Simulation summary

| Crystal | Symmetry | Method | Remark | Excess enthalpy over a mechanical mixture of Cm In$_{2}$Ga$_{2}$AlSb$_{5}$ and Cm In$_{2}$Ga$_{2}$AlAs$_{5}$ [meV/atom] |
|---|---|---|---|---|
| In$_{2}$Ga$_{2}$AlSb$_{2}$As$_{3}$ | Cm | RPBE+D3 | doubtful: it includes the strain energy of another functional's geometry | 3.616 |
| In$_{2}$Ga$_{2}$AlSbAs$_{4}$ | Cm | RPBE+D3 | doubtful: it includes the strain energy of another functional's geometry | 9.442 |
| In$_{2}$Ga$_{2}$AlSb$_{3}$As$_{2}$ | Cm | GGA-PBE | - | 15.40 |